DFT results

According to optB88-vdW, the V_As^{0} defect in As6 Bi1 K3 Se12 [P-3, #147] (44-atom cell) has a total spin magnetic moment of the cell of 1.001 μ_B and a maximum local spin moment of 0.228 μ_B.
According to r²SCAN, a neutral Al vacancy (site 4 of 4) in ScAlN2 [Pm] (32-atom cell) has a total spin magnetic moment of the cell of 3 μ_B and a maximum local spin moment of 0.593 μ_B.
At the mBEEF level, the Cr_i^{0} defect in Al1 Cr1 Se3 [Cmc21, #36] (30-atom cell) shows a total spin magnetic moment of the cell of 24 μ_B and a maximum local spin moment of 3.994 μ_B.
According to r2SCAN+D3(BJ)-ATM, the Sb_Se defect (site 1 of 3) in Ag1 La3 Se7 Si1 [P63, #173] (1 in 28) has a total spin magnetic moment of the cell of 1 μ_B and a maximum local spin moment of 0.235 μ_B.
According to WC, the Te_Ge defect in B20 RuGe [P213, #198] (1 in 16) (remark: doubtful) has a total spin magnetic moment of the cell of 0.185 μ_B and a maximum local spin moment of 0.017 μ_B.
According to r2SCAN+D3(BJ), In substituting for Sn in Mg4HfSnO8 [F-43m] (1 in 4) has a total spin magnetic moment of the cell of 1 μ_B and a maximum local spin moment of 0.130 μ_B.
At the r²SCAN level, the Sc_Cu defect in triclinic CuWO4 (1 in 4) (remark: not the ground state) shows a total spin magnetic moment of the cell of 2 μ_B and a maximum local spin moment of 0.538 μ_B.
At the AM05 level, Co substituting for Cu (site 1 of 2) in Ba2YCu4O8 [Cmmm] (25% Co) (remark: doubtful) shows a total spin magnetic moment of the cell of 2.075 μ_B and a maximum local spin moment of 1.629 μ_B.
At the GGA-PBEsol level, a neutral Br vacancy (next to 1 Sc) in KNa2ScBr6 [R3] (40-atom cell) shows a total spin magnetic moment of the cell of 1 μ_B and a maximum local spin moment of 0.278 μ_B.
According to SCAN+rVV10, the V_In^{0} defect (site 4 of 6) in In6 P5 Sb1 [P3m1, #156] (36-atom cell) (remark: doubtful: the moment doesn't fit the electron count, so bands are partly filled on this k-mesh) has a total spin magnetic moment of the cell of 2.114 μ_B and a maximum local spin moment of 0.302 μ_B.
According to r2SCAN+D3(BJ), the In_Te^{0} defect (site 2 of 2) in In8 S3 Se3 Te2 [Pm, #6] (32-atom cell) (remark: doubtful) has a total spin magnetic moment of the cell of 0.333 μ_B and a maximum local spin moment of 0.034 μ_B.
According to r²SCAN, the V_Ba^{0} defect in Ba1 Ca2 P2 [P-3m1, #164] (45-atom cell) has a total spin magnetic moment of the cell of 2 μ_B and a maximum local spin moment of 0.183 μ_B.
According to r²SCAN, the Cu_Mn defect in F3 Fr1 Mn1 [Pm-3m, #221] (1 in 6) has a total spin magnetic moment of the cell of 4 μ_B and a maximum local spin moment of 4.463 μ_B.
At the DFT-LDA level, a neutral Sn vacancy in K2CdSn [Cmcm] (32-atom cell) (remark: doubtful) shows a total spin magnetic moment of the cell of 0.000 μ_B.
At the GGA-PBEsol level, the In_Mn defect in Mn1 S1 [I-4m2, #119] (1 in 16) shows a total spin magnetic moment of the cell of 4.006 μ_B and a maximum local spin moment of 3.784 μ_B.
According to r²SCAN, the V_N^{0} defect (site 3 of 5) in Cs1 N9 Sr1 [C2/c, #15] (44-atom cell) has a total spin magnetic moment of the cell of 1 μ_B and a maximum local spin moment of 0.171 μ_B.
At the r²SCAN level, the Co_Ag defect in chalcopyrite AgInTe2 (1 in 8) (remark: doubtful: the run may have ended in a false, metastable or unconverged electronic or spin state) shows a total spin magnetic moment of the cell of 2.074 μ_B.
According to r2SCAN+D3(BJ), P substituting for O (site 3 of 6) in Cd3In2O6 [R3m] (5.56% P) has a total spin magnetic moment of the cell of 1 μ_B and a maximum local spin moment of 0.367 μ_B.
According to r2SCAN+D3(BJ), the Ru_Ag defect in chalcopyrite AgAlSe2 (1 in 10) has a total spin magnetic moment of the cell of 3 μ_B and a maximum local spin moment of 2.234 μ_B.
According to r²SCAN, the Cu_Mg defect (site 2 of 2) in Mg5 O8 Zn3 [I4/mmm, #139] (1 in 10) has a total spin magnetic moment of the cell of 1 μ_B and a maximum local spin moment of 0.652 μ_B.
According to r²SCAN, Ga substituting for Hg in Cu2HgGeS3Se [Cm] (1 in 4) (remark: doubtful) has a total spin magnetic moment of the cell of 0.162 μ_B and a maximum local spin moment of 0.010 μ_B.
According to HSE, the Ge_i^{0} defect in Ag2 Fe1 Ge1 Se4 [Pmn21, #31] (32-atom cell) (remark: doubtful) has a total spin magnetic moment of the cell of 0.491 μ_B and a maximum local spin moment of 3.425 μ_B.
According to HSE, the In_W defect (6-fold site) in a sheet of S1 Te1 W1 (1 in 12) has a total spin magnetic moment of the cell of 1 μ_B and a maximum local spin moment of 0.328 μ_B.
At the TM level, the Ta_U defect in B4 Mo1 U1 [Cmmm, #65] (1 in 4) (remark: doubtful) shows a total spin magnetic moment of the cell of 1.508 μ_B.
According to r2SCAN+rVV10, the Sb_O defect in Ag1 C1 N1 O1 [P21/m, #11] (1 in 8) has a total spin magnetic moment of the cell of 1 μ_B.
According to GGA-PBEsol, the Y_i^{0} defect in F7 Fr1 Y2 [Cmmm, #65] (30-atom cell) has a total spin magnetic moment of the cell of 1 μ_B and a maximum local spin moment of 0.192 μ_B.
According to HISS, the Ti_Sc defect in Cd1 Sc2 Se4 [I41/amd, #141] (1 in 8) (remark: doubtful) has a total spin magnetic moment of the cell of 1 μ_B.
According to r²SCAN, the Fe_Ni defect in Al6 Cu1 Ni2 Pt3 [P2/m, #10] (1 in 4) (remark: doubtful) has a total spin magnetic moment of the cell of 1.672 μ_B.
According to r²SCAN, the V_Bi^{0} defect (8-fold site) in Ba5 Bi2 O2 [P4/mmm, #123] (36-atom cell) (remark: doubtful: the moment doesn't fit the electron count, so bands are partly filled on this k-mesh) has a total spin magnetic moment of the cell of 0.750 μ_B and a maximum local spin moment of 0.016 μ_B.
At the HLE17 level, Rh substituting for Mo (site 2 of 2) in beta′-MoO3 [P21/c] (1 in 8) shows a total spin magnetic moment of the cell of 3.006 μ_B and a maximum local spin moment of 0.904 μ_B.
According to r²SCAN, the Mg_Nb defect in Gd1 Nb1 O4 [C2/c, #15] (1 in 4) has a total spin magnetic moment of the cell of 25 μ_B and a maximum local spin moment of 6.924 μ_B.
According to r2SCAN+rVV10, S substituting for Cl (2-fold site) in TaOCl2Br [C2/m] (1 in 12) has a total spin magnetic moment of the cell of 1 μ_B and a maximum local spin moment of 0.709 μ_B.